Computed values

Formula & Space group & Functional & n-type DOS effective mass m_d* at the HSE06 level [m0] \\
\hline
tetragonal AgCd2AlS4 & I-42m, tetragonal & HSE06 with spin-orbit coupling where it matters, at 300 K & 0.21 \\
B1 indium(III) nitride & - & HSE06 with spin-orbit coupling where it matters, at 300 K & 0.10 \\
orthorhombic Zn2GaO2N & Cmc2_1, orthorhombic & HSE06 with spin-orbit coupling where it matters, at 300 K & 0.23 \\
Cu2BeSiS4 & I-42m & HSE06 with spin-orbit coupling where it matters, at 300 K & 1.21 \\